| Compound | System | Method | Remark | log10 of the ratio of the uptake rate on bare Si to that on SiOCH at 400 °C |
|---|---|---|---|---|
| bare Si(100), with buckled dimers (p(2×2)) versus methylated amorphous SiO2 (a model of SiOCH), with 2.8 Si-CH3 and 1.4 OH per nm² | initial uptake of AsH3 with no inhibitor, at 10 Pa precursor | transition-state theory on optB88-vdW//r2SCAN+rVV10 (no better than guessing on published processes) | r2SCAN+rVV10 missed its lab check on sticking probabilities; first steps on ideal surfaces, not a film's selectivity; one patch of a glass that a learned potential made; the slab may have a lower form; this approach missed its lab check on selectivity | 17.8 |